Q: What does r2SCAN give for YVO4 (I41/amd)?
A: The D_calc is 4.24 g/cm³, the energy relative to competing phases is -200 meV/atom and the cohesive energy is 6.65 eV/atom.
Experiment gives it a density of 4.21 g/cm³ (zircon).

Q: What does r2SCAN give for Ca5Sb3F (P63/mcm)?
A: The D_calc is 3.87 g/cm³ and the cohesive energy is 3.84 eV/atom.

Q: What does r2SCAN+rVV10 give for CuBS2 (I-42d)?
A: The D_calc is 4.12 g/cm³, the energy relative to competing phases is -23 meV/atom and the cohesive energy is 4.61 eV/atom.

Q: What does PBE give for BaPtCd (Pnma)?
A: The D_calc is 9.07 g/cm³, the energy relative to competing phases is -13 meV/atom, the cohesive energy is 3.36 eV/atom and the DOS at E_F is 0.33 per eV per atom.

Q: What does r2SCAN give for tetragonal Mn2Sb (P4/nmm)?
A: The D_calc is 6.81 g/cm³, the energy relative to competing phases is -2 meV/atom, the cohesive energy is 3.17 eV/atom and the DOS at E_F is 0.53 per eV per atom.
Experimentally, it has a density of 7 g/cm³ (tetragonal, 298 K).

Task: estimate the PBEsol result for ZrMoRu2P2 (P21/m).
Answer: D_calc 8.87 g/cm³ and DOS at E_F 0.63 per eV per atom

Task: estimate the r2SCAN+rVV10 result for cubic perovskite CsMgCl3.
Answer: D_calc 3.42 g/cm³, energy relative to competing phases 13 meV/atom and cohesive energy 3.64 eV/atom
When CsMgCl3 (hexagonal, CsNiCl3 type, P63/mmc) is measured, the density is 3.09 g/cm³ (single crystal, X-ray density).

Task: estimate the r2SCAN result for Ca3Si4 (P-4m2).
Answer: D_calc 2.50 g/cm³, energy relative to competing phases 44 meV/atom, cohesive energy 4.05 eV/atom and DOS at E_F 0.42 per eV per atom

Q: What does r2SCAN give for AgInS2 (P-4m2)?
A: The D_calc is 4.85 g/cm³ and the cohesive energy is 3.36 eV/atom.
As measured, AgInS2 (chalcopyrite, I-42d) has a density of 5 g/cm³ (X-ray).

Q: What does r2SCAN+rVV10 give for RbGeBr3 (P21/m)?
A: The D_calc is 3.91 g/cm³, the energy relative to competing phases is -5 meV/atom and the cohesive energy is 3.05 eV/atom.

Q: What does r2SCAN+rVV10 give for Rb2GeSe3 (C2/m)?
A: The D_calc is 3.96 g/cm³, the energy relative to competing phases is -24 meV/atom and the cohesive energy is 3.33 eV/atom.

Q: What does r2SCAN give for AuCu3-type USn3?
A: The D_calc is 9.67 g/cm³, the energy relative to competing phases is -12 meV/atom, the cohesive energy is 4.06 eV/atom and the DOS at E_F is 0.75 per eV per atom.
Experiment gives it a density of 10 g/cm³ (X-ray diffraction).

Q: What does r2SCAN give for BaLa2PdO5 (P4/mbm)?
A: The D_calc is 7.09 g/cm³, the energy relative to competing phases is -27 meV/atom and the cohesive energy is 6.03 eV/atom.

Q: What does r2SCAN give for SrYS2 (R-3m)?
A: The D_calc is 4.20 g/cm³, the energy relative to competing phases is 29 meV/atom, the cohesive energy is 5.29 eV/atom and the DOS at E_F is 0.35 per eV per atom.

Task: estimate the r2SCAN result for Ir3Te2Se6 (R-3).
Answer: D_calc 9.11 g/cm³, energy relative to competing phases 42 meV/atom, cohesive energy 4.04 eV/atom and DOS at E_F 0.38 per eV per atom

Task: estimate the r2SCAN result for Li8Pd5H7 (I4mm) (spin-restricted).
Answer: D_calc 4.89 g/cm³, cohesive energy 2.91 eV/atom and DOS at E_F 0.10 per eV per atom

Task: estimate the r2SCAN result for Y2NiSi2 (C2/m).
Answer: D_calc 5.14 g/cm³, energy relative to competing phases 21 meV/atom, cohesive energy 5.30 eV/atom and DOS at E_F 0.46 per eV per atom

Q: What does r2SCAN give for LaPt2 (P63/mmc)?
A: The D_calc is 14.55 g/cm³, the energy relative to competing phases is 83 meV/atom, the cohesive energy is 6.18 eV/atom and the DOS at E_F is 0.59 per eV per atom.

Q: What does r2SCAN give for UAuBi2 (P4/nmm)?
A: The D_calc is 13.20 g/cm³, the energy relative to competing phases is -19 meV/atom, the cohesive energy is 3.67 eV/atom and the DOS at E_F is 0.50 per eV per atom.

Q: What does r2SCAN give for LiCu3TiSe4 (P-43m)?
A: The D_calc is 5.01 g/cm³, the energy relative to competing phases is -43 meV/atom and the cohesive energy is 3.94 eV/atom.

Task: estimate the r2SCAN+rVV10 result for ThNH (P42/mmc).
Answer: D_calc 9.40 g/cm³, energy relative to competing phases 55 meV/atom and cohesive energy 5.93 eV/atom

Task: estimate the r2SCAN result for ordered BaCd0.8Zn1.2O3 (C2/m).
Answer: D_calc 6.81 g/cm³, energy relative to competing phases 47 meV/atom and cohesive energy 4.10 eV/atom

Task: estimate the r2SCAN result for LiLa2NbO6 (P21/c).
Answer: D_calc 6.10 g/cm³, energy relative to competing phases 5 meV/atom and cohesive energy 6.61 eV/atom

Q: What does r2SCAN give for TlNb6S8 (P-3)?
A: The D_calc is 6.11 g/cm³, the energy relative to competing phases is -5 meV/atom, the cohesive energy is 5.51 eV/atom and the DOS at E_F is 0.20 per eV per atom.

Q: What does r2SCAN give for Ir2In2B (Immm)?
A: The D_calc is 13.02 g/cm³, the energy relative to competing phases is -4 meV/atom, the cohesive energy is 5.34 eV/atom and the DOS at E_F is 0.29 per eV per atom.

Task: estimate the r2SCAN result for Li2Ca2O3 (R-3m).
Answer: D_calc 2.96 g/cm³, energy relative to competing phases 20 meV/atom and cohesive energy 4.93 eV/atom

Q: What does r2SCAN+rVV10 give for CuMo2N3 (P-6m2)?
A: The D_calc is 7.77 g/cm³, the cohesive energy is 5.56 eV/atom and the DOS at E_F is 0.368 per eV per atom.

Q: What does r2SCAN+rVV10 give for PbSnO2 (P4mm)?
A: The D_calc is 8.07 g/cm³ and the cohesive energy is 4.40 eV/atom.

Q: What does r2SCAN give for ReMn3Sb2 (P-4m2)?
A: The D_calc is 9.14 g/cm³, the energy relative to competing phases is 115 meV/atom, the cohesive energy is 3.77 eV/atom and the DOS at E_F is 0.50 per eV per atom.

Task: estimate the r2SCAN+rVV10 result for Cu2Si2S5 (C2).
Answer: D_calc 3.45 g/cm³, energy relative to competing phases 29 meV/atom and cohesive energy 4.29 eV/atom

Task: estimate the r2SCAN+rVV10 result for BaAuBe (P63/mmc).
Answer: D_calc 7.64 g/cm³, energy relative to competing phases 254 meV/atom, cohesive energy 3.56 eV/atom and DOS at E_F 0.92 per eV per atom

Task: estimate the r2SCAN+rVV10 result for PbVO3Cl (Pca21).
Answer: D_calc 6.26 g/cm³, energy relative to competing phases 38 meV/atom and cohesive energy 5.08 eV/atom